| crystal | symmetry | system | theory | result |
|---|---|---|---|---|
| Sn2Si4C3Ge3 | Pmm2 | -2% biaxial strain in the (010) plane | DFT (r2SCAN) | longest Sn bond length in the first coordination shell 2.221 Å; strain perpendicular to the (010) plane 1.274 % |
| Sn₂CuAuPd₄ | Pmmm | -3% biaxial strain in the (001) plane | DFT (r2SCAN) | longest Sn bond length in the first coordination shell 2.988 Å; strain perpendicular to the (001) plane 4.147 % |
| Sn₃Si₆C | Imm2 | +1% biaxial strain in the (001) plane | DFT (r2SCAN) | longest Sn bond length in the first coordination shell 2.570 Å; strain perpendicular to the (001) plane -0.800 % |
| SnCuAgTe₃ | P2₁/m | +1.6% uniaxial strain along [100] | DFT (r2SCAN) | longest Sn bond length in the first coordination shell 3.087 Å; avg. transverse strain εT -0.311 % |
| Sn₂AgSe₃ | Immm | -1% biaxial strain in the (001) plane | DFT (r2SCAN) | longest Sn bond length in the first coordination shell 2.918 Å; strain perpendicular to the (001) plane 1.094 % |
| SnPb₂S₃ | Amm2 | -0.5% uniaxial strain along [001] | r2SCAN+rVV10 | longest Sn bond length in the first coordination shell 2.530 Å; avg. transverse strain εT 0.049 % |
| Cu2HgSnS2Se2 | P1 | at 1 GPa | DFT (r2SCAN) | longest Sn bond length in the first coordination shell 2.579 Å; relative volume change -1.500 % |
| Nb₃SnPb₂O₉ | Cmmm | - | DFT (r2SCAN) | longest Sn bond length in the first coordination shell 2.878 Å |